First-principles data

Q: What does r2SCAN meta-GGA give for a Hf_Nb center in A15 PtNb3 (Pm-3n) (substituted fraction x = 1/24)?
A: The density of states within about 0.4 eV of the Fermi energy is 1.008 states/eV per atom.

Q: What does r2SCAN+rVV10 give for a Fe_Co center (site 2 of 3) in Co3RuSr2Ge4 (C222) (substituted fraction x = 1/9)?
A: The density of states within about 0.4 eV of the Fermi energy is 0.542 states/eV per atom.

Q: What does HSEsol+SOC give for alpha-niobium subcarbide (Pnma)?
A: The density of states within about 0.4 eV of the Fermi energy is 0.220 states/eV per atom.

Q: What does OFR2 give for Ta5TiC5Si (Cm)?
A: The density of states within about 0.4 eV of the Fermi energy is 0.334 states/eV per atom.

Task: estimate the DFT (PBEsol) result for Y substituting for Au in Au (Fm-3m) (1 in 27).
Answer: density of states within about 0.4 eV of the Fermi energy 0.323 states/eV per atom

Q: What does TPSS give for a V_Si^× center (site 1 of 2) in Zn3Rh2MgSi2 (P3m1) (32-atom supercell)?
A: The density of states within about 0.4 eV of the Fermi energy is 0.300 states/eV per atom.

Q: What does DFT (PBEsol) give for a Sb_Sn center in SnInAg6 (P-6m2) (substituted fraction x = 1/6)?
A: The density of states within about 0.4 eV of the Fermi energy is 0.285 states/eV per atom.

Q: What does HSE06 hybrid DFT give for a Sb_P center in ScBaP2O8 (P-3m1) (substituted fraction x = 1/6)?
A: The density of states within about 0.4 eV of the Fermi energy is 0.574 states/eV per atom.